Calculated properties

Within HSE, Hf on In's site next to interstitial O in InGaZnO4 [P2/m] (Ga and Zn ordered in rows, charge +2, spin 1/2, on the In site with 6 O at a mean 2.19 Å, about Cs symmetry, nucleus: Hf with 7 O at 2.04 to 2.30 Å, part of the defect, 2.3 Å from the atom with the most spin) is found to have a net spin within the atom's Voronoi cell of -0.005 electrons and a d contribution to the site's PAW-sphere spin magnetisation of -0.005 electrons.